DFT results

[optB86b-vdW] hexagonal MgScCu [P-62m]: volume per atom = 18.5 Å³ per atom
[DFT-HSE06] cubic Mn6AlGaN2 [Fm-3m]: magnetic moment per atom = 2.39 μ_B/atom
[DFT (LDA)] orthorhombic K2Pt3Se4 [Fmmm] (remark: doubtful: it relaxed to a cell whose proportions differ from the given one's by over 8%): volume per atom = 23.8 Å³ per atom
[PET-OMAD-S (machine-learned potential)] Mg2TaN3 [C2/c]: ΔEf = -1.21 eV/atom